Simulation summary

Crystal	Symmetry	Theory	Result
potassium pentazolate	Pnma, no. 62	r2SCAN shifted to the HSE06 gap	n (E ∥ a, λ = 589 nm) 1.50; nb(589 nm) 1.68; nc(589 nm) 1.62
Ti2Zr3Si3	P63/mcm, no. 193	r²SCAN	zz component of the Zr electric-field-gradient tensor in its principal axis system -5.39 ×10²¹ V/m²; electric field gradient asymmetry η at the zirconium nucleus 0.61; Zr quadrupolar coupling magnitude 23.0 MHz; highest nuclear quadrupole resonance frequency of zirconium 6.48 MHz; zz component of the Ti electric-field-gradient tensor in its principal axis system -0.40 ×10²¹ V/m²; electric field gradient asymmetry η at the titanium nucleus 0.00
SnAu4Mg2Y	R-3m, no. 166	r²SCAN	DOS(EF) (with SOC) 0.34 per eV per atom
CaRuB2O6	R-3, no. 148	r²SCAN	number of electrons in occupied 4d states per Ru atom 5.9; ruthenium 4d band centre (filled states only, valence band top at zero) -3.64 eV; number of electrons in occupied 2p states per B atom 1.0; boron 2p band centre (filled states only, valence band top at zero) -6.18 eV; number of electrons in occupied 2p states per O atom 5.0; oxygen 2p band centre (filled states only, valence band top at zero) -4.58 eV
CuCeOS	P4/nmm, no. 129	r²SCAN	zz component of the Cu electric-field-gradient tensor in its principal axis system 0.70 ×10²¹ V/m²; electric field gradient asymmetry η at the copper nucleus 0.20; Cu quadrupolar coupling magnitude 3.70 MHz; highest nuclear quadrupole resonance frequency of copper 1.86 MHz; zz component of the O electric-field-gradient tensor in its principal axis system 0.89 ×10²¹ V/m²; electric field gradient asymmetry η at the oxygen nucleus 0.50
CdCa2Cl6	C2/m, no. 12	r2SCAN+rVV10 shifted to the HSE06 gap	refractive index at 589 nm in a direction 30° from the a axis 1.72; refractive index (589 nm, 40° from c) 1.76; nb(589 nm) 1.77
Ba2SbAs2	P4/mbm	r2SCAN+rVV10	reflectance dip wavelength 410 nm; reflectance at the local minimum of the reflection spectrum 35 %
Zn7Au4Ag	P-1, no. 2	r²SCAN	DOS(EF) (with SOC) 0.22 per eV per atom
Na2Co2(C2O4)3·2H2O	P21/c	r2SCAN+U+rVV10	electron DOS effective mass 9.6 mₑ; effective density of states at the conduction band edge at room temperature 7.4e+20 cm⁻³; ΔE to next CB (same spin) 0.00 eV; effective mass of holes 30 mₑ; hole DOS effective mass 13 mₑ; valence band effective density of states Nv at room temperature 1.2e+21 cm⁻³
Bi2CoTm6	P-62m, no. 189	r2SCAN+rVV10	incompressibility 67 GPa
Al2Pt4PdY	I4/mmm, no. 139	r²SCAN	bare intraband plasma frequency ħω_p 4.16 eV; minimum Drude plasma frequency over polarization directions 4.07 eV; lowest plasmon energy 16.20 eV; solar absorptance of an opaque sample 45 %; luminous transmittance of a 10 nm thick film 21 %; spectral extent of optical hyperbolicity 0.00 eV
HgInVCl6	C2	r2SCAN+U+rVV10	valence-band hole effective mass at an angle of 5° to the reciprocal axis c* 1.4 mₑ; hole effective mass at 5° from the a axis 5.5 mₑ; effective hole mass parallel to b 8.0 mₑ